compound  theory  remark  ΔE$_{seg}$ (reference: most stable solute site in bulk Ir, negative = segregation favored) [eV]
Nb diffusion along the Σ11 (113)[1-10] symmetric tilt grain boundary in fcc Ir  DFT-PBEsol  the same calculation in r2SCAN missed its lab check  -0.11